B33 HfNi [Cmcm, #63] (partner: GaN(10-10), face: (0 0 1)) was studied in r²SCAN+rVV10 with HSE06's edges, where its n-type Schottky barrier height on GaN(10−10) (r2SCAN+rVV10 with HSE06 band edges) equals 1.01 eV and its p-type Schottky barrier height on GaN(10−10) (r2SCAN+rVV10 with HSE06 band edges) equals 2.24 eV.
Within r²SCAN+rVV10 with HSE06's edges, CrB-type molybdenum monoboride (partner: GaN(10-10)) is found to have an n-type Schottky barrier height on GaN(10−10) (r2SCAN+rVV10 with HSE06 band edges) of 1.19 eV and a p-type Schottky barrier height on GaN(10−10) (r2SCAN+rVV10 with HSE06 band edges) of 2.06 eV.
Within r²SCAN+rVV10 with HSE06's edges, Sc3N2 [P-3m1, #164] (partner: GaN(10-10)) is found to have an n-type Schottky barrier height on GaN(10−10) (r2SCAN+rVV10 with HSE06 band edges) of 0.83 eV and a p-type Schottky barrier height on GaN(10−10) (r2SCAN+rVV10 with HSE06 band edges) of 2.42 eV.